Simulation summary

| compound | symmetry | system | functional | remark | conduction-band effective mass [m_0] | observed |
|---|---|---|---|---|---|---|
| Sc3AlN4 | P-43m | -0.75% uniaxial strain along [110] | GLLB-SC | - | 0.44 | - |
| SiO2 | P6222 | - | PBE | - | 0.78 | SiO2 (amorphous): electron mass 0.5 m_e (film, tunnelling effective mass, thermally grown thin oxide, Fowler-Nordheim tunnelling) |
| cesium manganese trichloride | R-3m | under uniaxial strain of +3% in the [1-100] direction, other dimensions fixed | PBEsol | not the ground state | 1.49 | - |
| BaAl2HfO6 | P4/mmm | - | PBEsol | - | 0.53 | - |
| Sr2TiZrO6 | P4/mmm | - | PBEsol | doubtful | 0.65 | - |
| LiNbO3-type magnesium metasilicate | - | +2.4% (0001) biaxial strain, out-of-plane dimension fixed | RPBE | - | 0.42 | - |
| Sc2Ge2Se5 | P-3m1 | - | LDA | - | 0.23 | - |
| MgAl2SiO6 | P-3m1 | - | optB88-vdW | - | 0.48 | - |
| GeSn3O4 | P4mm | - | rVV10 | - | 0.29 | - |
| ordered Hf0.25Zr0.75O2 | C2/m | - | PBEsol | - | 0.77 | - |
| MgSnGe2O7 | C2 | - | r²SCAN | - | 0.32 | - |
| Lu4Ti3O12 | R-3 | - | PBEsol | - | 1.42 | - |